First-principles data

When ordered Nb0.5Ta0.5Co2 [F-43m] is calculated with SevenNet-0 (machine-learned potential), the volume per atom is 13 Å3/atom.